Simulation summary

A sheet of SnSSe (+1.2% uniaxial strain along the shortest lattice vector) was studied in GLLB-SC, where its electron effective mass m* equals 0.36 m_e.
monoclinic InYSi2O7 (space group C2) was studied in GGA-PBEsol, where its electron effective mass m* equals 0.47 m_e.
Within PBEsol+D3(BJ), orthorhombic PbRbI2Br (space group Pmmm) (P = 6 GPa) is found to have an electron effective mass m* of 0.22 m_e.
Within r²SCAN, hexagonal Al2NP (space group P-6m2) is found to have an electron effective mass m* of 0.15 m_e.
Within GFN1-xTB (tight binding), W2MoS4Se2 (space group Cm) is found to have an electron effective mass m* of 0.95 m_e.
Within GGA-PBE, orthorhombic lithium bismuth iodide (LiBiI4) (space group Imma) (biaxially strained by -0.5% in the (001) plane) is found to have an electron effective mass m* of 0.39 m_e.
orthorhombic SnSiO4 (space group F222) (biaxially strained by -1% in the (001) plane) was studied in PBE+D3(BJ), where its electron effective mass m* equals 0.61 m_e.
Within revPBE, rhombohedral scandium gallium oxide (ScGaO3) (space group R32) (fixed InGaO3 cell) is found to have an electron effective mass m* of 0.38 m_e.
Na4Au2SbAs (space group Amm2) (-1.5% biaxial strain in the (100) plane) was studied in GGA-PBE (remark: doubtful), where its electron effective mass m* equals 0.13 m_e.
tetragonal calcium strontium tin oxide (CaSrSn2O6) (space group I-42m) was studied in GGA-PBE, where its electron effective mass m* equals 0.29 m_e.
tetragonal cadmium scandium oxide (CdSc2O4) (space group I-4) (P = 4 GPa) was studied in GGA-PBEsol, where its electron effective mass m* equals 0.58 m_e.
Within PBE+D3(BJ), hexagonal indium gallium sulfide (InGaS2) (space group P-6m2) is found to have an electron effective mass m* of 0.16 m_e.
orthorhombic CsNC (space group Amm2) was studied in GGA-PBEsol, where its electron effective mass m* equals 0.69 m_e.
tetragonal lanthanum yttrium aluminum oxide (La2YAl3O9) (space group P4/mmm) (biaxially strained by +1.5% in the (001) plane) was studied in GGA-PBE, where its electron effective mass m* equals 0.56 m_e.
tetragonal potassium bismuth oxide (KBiO2) (space group P4mm) was studied in GGA-PBEsol, where its electron effective mass m* equals 0.37 m_e.
Within LDA, hexagonal aluminum nitride (AlN) (space group P63/mmc) is found to have an electron effective mass m* of 0.29 m_e.